First-principles data

Task: estimate the MACE-MPA-0 (machine-learned potential) result for NaAlSnO4 (I-4).
Answer: lowest optical phonon at the zone centre (negative if imaginary) 122.4 cm⁻¹

Q: What does MACE-MPA-0 (machine-learned potential) give for AuCuS (Cmcm)?
A: The lowest optical phonon at the zone centre (negative if imaginary) is 48.21 cm⁻¹.

Task: estimate the DD-PBE0 result for tetragonal ordered Ge₀.₂Si₀.₈ (I-4m2) (P = 1.5 GPa).
Answer: theoretical smallest direct gap 0.888 eV

Task: estimate the r2SCAN+D3(BJ) result for Mg2Zn3S5 (R3m) (+1.12% shear strain between [1-100] and [11-20]).
Answer: energy relative to the unstrained cell 0.226 meV/atom and shear stress 0.317 GPa

Q: What does PBEsol give for tetragonal AgCuZnSiSe₄ (I-4) (+1% biaxial strain in (100), no Poisson relaxation) (remark: without LO-TO splitting)?
A: The highest zone-center phonon is 384 cm⁻¹.

Task: estimate the r2SCAN+D3(BJ) result for monoclinic BiP₃S₆ (P2₁/m).
Answer: volume 21.9 Å³ per atom

Q: What does MACE-MPA-0 (machine-learned potential) give for stannite Cu₂ZnGeTe₄ ([110] axis strained uniaxially by -1.5%) (remark: without LO-TO splitting)?
A: The highest zone-center phonon is 201 cm⁻¹.

Q: What does r²SCAN give for orthorhombic K₂PtSe₂ (Cmc2₁)?
A: The density is 5.139 g/cm³, the mean distance to the nearest neighbour is 2.807 Å, the lattice constant a is 3.773 Å, the lattice constant b is 11.98 Å, the lattice constant c is 12.33 Å and the mean distance from the Se site to its 2 nearest neighbours is 2.492 Å.

Task: estimate the PBEsol result for monoclinic Ba₂GeTe₄ (P2₁/m).
Answer: volume 36.5 Å³ per atom

Q: What does vdW-DF2 give for tetragonal Mg₂HgZnS₄ (I-42m)?
A: The volume is 24.4 Å³ per atom.

Task: estimate the HSE06 result for cubic ordered Cd₀.₇₅Zn₀.₂₅S (P-43m) (P = 6 GPa).
Answer: theoretical smallest direct gap 2.395 eV

Task: estimate the r²SCAN result for monoclinic AgHg₂AlSe₃S (Cm) (remark: without LO-TO splitting).
Answer: highest zone-center phonon 406 cm⁻¹